Q: What does TM give for Ba3Mg2ZnCu6 [C2/m] (remark: doubtful: it includes the strain energy of another functional's geometry)?
A: The ΔE_mix vs. R-3m BaMgCu2 and R-3m BaZnCu2 is 3.562 meV per atom.